We ran r2SCAN meta-GGA on ferroelectric LiTaO3 (R3c) (remark: doubtful) and found that its electron band mass is 1.07 m_e.
We ran HSE06 hybrid DFT on CaNa2I4 (C2/m) (remark: doubtful) and found that its electron band mass is 0.69 m_e.
When C<sub>8</sub>H<sub>12</sub>O<sub>4</sub> (P-1) (under 6 GPa pressure) is calculated with r2SCAN+D3(BJ)-ATM, the electron band mass is 2.92 m_e.
We ran TASK on As<sub>4</sub>GeS<sub>8</sub> (F-43m) (under 4.5 GPa pressure) and found that its electron band mass is 0.34 m_e.
When PtSeO4 (Cmcm) (at 7.5 GPa) is calculated with DFT (PBEsol), the electron band mass is 0.54 m_e.
We ran r2SCAN meta-GGA on Sr<sub>3</sub>Y<sub>4</sub>O<sub>9</sub> (R3) and found that its electron band mass is 0.46 m_e.
When SrLa<sub>2</sub>SnO<sub>6</sub> (R-3) (constrained to the CaLa<sub>2</sub>SnO<sub>6</sub> lattice) is calculated with SCAN, the electron band mass is 0.62 m_e.
We ran rSCAN on CsKGe<sub>2</sub>As<sub>2</sub> (P3m1) and found that its electron band mass is 0.19 m_e.
When SnO (tin monoxide) (I4/m) ((100)-plane biaxial strain: +2.4%) is calculated with r2SCAN+rVV10, the electron band mass is 0.71 m_e.
When ZrICl (P1) (ordered variant in P1) is calculated with r2SCAN+D3(BJ) (remark: doubtful), the electron band mass is 0.92 m_e.
We ran DFT-LDA on AuBr<sub>3</sub> (gold(III) bromide) (P2<sub>1</sub>/c) and found that its electron band mass is 0.93 m_e.
We ran PBEsol+D3(BJ) on CO2-III (Cmce) and found that its electron band mass is 0.74 m_e.
We ran DFT (PBEsol) on Na<sub>3</sub>CrH<sub>6</sub> (C2/m) ((001)-plane biaxial strain: -1%) and found that its electron band mass is 0.86 m_e.
We ran DFT (PBEsol) on ScGe<sub>3</sub>S<sub>6</sub>H<sub>3</sub> (R3m) and found that its electron band mass is 0.59 m_e.
We ran r2SCAN+rVV10 on C5H5N3O (P-1) and found that its electron band mass is 2.11 m_e.
We ran DFT (PBEsol) on BaCaTi2O6 (Amm2) (+3% biaxial strain in the (010) plane) and found that its electron band mass is 0.84 m_e.